Formula, Case, Functional, Remark, Mg 2p3/2 chemical shift referenced to the substrate's own Mg 2p3/2 line [eV], "Mg 2p3/2 CLS in the initial-state approximation, relative to the substrate peak [eV]", Final-state term of ΔEB(Mg 2p3/2) relative to the substrate peak [eV]
clean (100) surface of MgO, "surface Mg atom (bonded to 5 O; 2.2 Å below the adsorbate-free surface's top heavy atom) beside the adsorbed product of the step Si2Cl6 → SiCl3* + SiCl3* (SiCl3 = trichlorosilyl), coverage 0.71 per nm²", r2SCAN ΔSCF on r2SCAN+rVV10 geometries, "its lab check passed, but had no case like this; the product may have lower forms", 0.50, 0.53, -0.03